Computed values

According to RPBE, a single Co adatom on Cu(100) with Sb in a quarter of its top layer (remark: the same calculation in r2SCAN+rVV10 missed its lab check on metal adatoms; the adatom is metastable, as it's lower once it enters or rearranges the surface; the added element's arrangement is assumed) has an adsorption energy from the free atom (negative if bound) of -2.252 eV.